Formula & Symmetry & Theory & Remark & Density [g/cm³] & Mean distance to the nearest neighbour [Å] & Lattice constant a [Å] & Mean distance from Mg to its 6 nearest neighbours [Å] & Mean distance from Ni to its 6 nearest neighbours [Å] \\
\hline
Mg3NiO4 & Pm-3m & GGA-PBEsol & not the ground state & 4.475 & 2.086 & 4.171 & 2.086 & 2.086 \\